First-principles data

Ca3Os2Tc2O12 (P1) by DFT (r2SCAN) → largest atomic moment 1.37 μB, magnetisation 0.00 T
Cr3O7 (Immm) by r2SCAN+U (remark: the magnetic order is undecided) → largest atomic moment 1.76 μB, magnetisation 0.43 T, size of the spin polarisation at Fermi level 100 %, lead of parallel spins over the best other order 0.0 meV per magnetic atom
Na2CuF4 (P2_1/c) by DFT (PBE) → largest atomic moment 0.70 μB, magnetisation 0.00 T, lead of parallel spins over the best other order 0.0 meV per magnetic atom
Cs4LiNi3O8 (Amm2) by DFT (r2SCAN) (remark: the magnetic order is undecided) → largest atomic moment 0.90 μB, magnetisation 0.00 T, lead of parallel spins over the best other order -1 meV per magnetic atom
BaCrO3 (Cc) by r2SCAN+U+rVV10 → largest atomic moment 1.51 μB, magnetisation 0.00 T, lead of parallel spins over the best other order -12.2 meV per magnetic atom
Hf6Ta4Co7 (I4/mmm) by DFT (r2SCAN) → largest atomic moment 1.51 μB, magnetisation 0.00 T, size of the spin polarisation at Fermi level 0.0 %, lead of parallel spins over the best other order -1 meV per magnetic atom
Th2MnAl4 (Cmcm) by DFT (r2SCAN) → largest atomic moment 3.78 μB, magnetisation 0.00 T, size of the spin polarisation at Fermi level 0.0 %, lead of parallel spins over the best other order -112 meV per magnetic atom
MnWO3F3 (P1) by r2SCAN+U → largest atomic moment 3.29 μB, magnetisation 0.00 T, lead of parallel spins over the best other order -3 meV per magnetic atom
Fe3Ni (P4/mbm) by DFT (r2SCAN) → largest atomic moment 2.94 μB, magnetisation 2.28 T, size of the spin polarisation at Fermi level 61 %, lead of parallel spins over the best other order 120 meV per magnetic atom
CaMnCr2O6 (Amm2) by r2SCAN+U → largest atomic moment 2.63 μB, magnetisation 0.00 T, lead of parallel spins over the best other order -26 meV per magnetic atom
Na2RuNbO6 (C2/m) by r2SCAN+rVV10 → largest atomic moment 1.42 μB, magnetisation 0.00 T, size of the spin polarisation at Fermi level 0.0 %, lead of parallel spins over the best other order -138 meV per magnetic atom
Mn2FeNbO6 (R3) by DFT (r2SCAN) → largest atomic moment 4.05 μB, magnetisation 0.00 T, lead of parallel spins over the best other order -151 meV per magnetic atom
CoRhCl6 (C2) by r2SCAN+U → largest atomic moment 2.60 μB, magnetisation 0.13 T, size of the spin polarisation at Fermi level 98 %, lead of parallel spins over the best other order -16 meV per magnetic atom
Fe3O3N (Ima2) by DFT (r2SCAN) → largest atomic moment 3.76 μB, magnetisation 0.80 T, size of the spin polarisation at Fermi level 13 %, lead of parallel spins over the best other order -450 meV per magnetic atom
ThFe2Ge2 (I4/mmm) by DFT (r2SCAN) → largest atomic moment 2.61 μB, magnetisation 0.00 T, size of the spin polarisation at Fermi level 0.0 %, lead of parallel spins over the best other order -11 meV per magnetic atom
K2OsO4 (potassium osmate(VI)) (P-62m) by hybrid DFT (HSE06) → largest atomic moment 0.72 μB, magnetisation 0.00 T
K2Ti3F10 (I4/mmm) by r2SCAN+U → largest atomic moment 1.34 μB, magnetisation 0.00 T, lead of parallel spins over the best other order -16 meV per magnetic atom
Cu2TcO4Cl3 (C2) by DFT (r2SCAN) → largest atomic moment 0.55 μB, magnetisation 0.00 T, lead of parallel spins over the best other order -23 meV per magnetic atom
PbMnO3 (lead manganite) (P4mm) by r2SCANh → largest atomic moment 2.42 μB, magnetisation 0.58 T, lead of parallel spins over the best other order 2 meV per magnetic atom
NaTi2S4 (R-3m) by DFT (r2SCAN) → largest atomic moment 0.39 μB, magnetisation 0.09 T, size of the spin polarisation at Fermi level 89 %, lead of parallel spins over the best other order 0.0 meV per magnetic atom
TiNi4As2 (P4_2/mnm) by DFT (r2SCAN) → largest atomic moment 0.36 μB, magnetisation 0.11 T, size of the spin polarisation at Fermi level 5 %
Mn5F6 (P-31m) by r2SCAN+U → largest atomic moment 4.82 μB, magnetisation 0.23 T, lead of parallel spins over the best other order -87 meV per magnetic atom
Mg3Mn2Cr2Se7 (Immm) by r2SCAN+rVV10 → largest atomic moment 4.39 μB, magnetisation 0.00 T, size of the spin polarisation at Fermi level 0.0 %, lead of parallel spins over the best other order -33.2 meV per magnetic atom
LaEuAl2O6 (Fm-3m) by DFT (r2SCAN) → largest atomic moment 6.21 μB, magnetisation 0.66 T, size of the spin polarisation at Fermi level 100 %, lead of parallel spins over the best other order 32 meV per magnetic atom